Calculated properties

TcHBrCl6 [P1] | r2SCAN+rVV10 | average partial charge on technetium by Bader partitioning: 1.68 e | average partial charge on hydrogen by Bader partitioning: 0.42 e | average partial charge on bromine by Bader partitioning: 0.19 e | average partial charge on chlorine by Bader partitioning: -0.38 e